Computed values

Calculations on a (0001) film of NbAu4 (about 12 Å thick ({111} on the underlying cubic axes), with Ag for the outermost Au) with MGGAC yield a density of states within about 0.2 eV of the Fermi level of 0.484 states/eV per atom.

Calculations on a neutral Cd vacancy in pyrite-type CdSe2 (space group Pa-3) (24-atom cell) with DFT-r2SCAN yield a computed widest gap near the Fermi level of 1.011 eV and a computed gap between filled and empty levels of 0.000 eV.

With DFT-PBEsol, we obtain for KNaLaNbO5(100) surface (space group P4/nmm, No. 129) (11.5 Å film) an electron affinity of 1.21 eV.

Calculations on Ni5Si (space group P-62m) with DFT (LDA) (remark: doubtful: it includes the strain energy of another functional's geometry) yield a formation energy of -0.30 eV per atom.

Calculations on BaCaAuO2Cl (space group P2/m) with r2SCAN+D3(BJ) yield a mean electronic relative permittivity of 3.682 and a long-wavelength refractive index (mean over directions) of 1.919.

Calculations on CoCrP2 (space group P21/m, No. 11) with DFT-r2SCAN yield a computed band gap of 0.00 eV.

Calculations on a substitutional hafnium impurity at the zirconium site (site 2 of 3) in Zr3Ta4C7 (space group Cm, No. 8) (1 in 9) with DFT-HSE06 yield a density of states within about 0.4 eV of the Fermi level of 0.217 states/eV per atom.

Calculations on the (110) surface of Co4Ni3 (space group Immm) (6.0 Å film) with DFT-PBEsol yield a work function of 5.17 eV.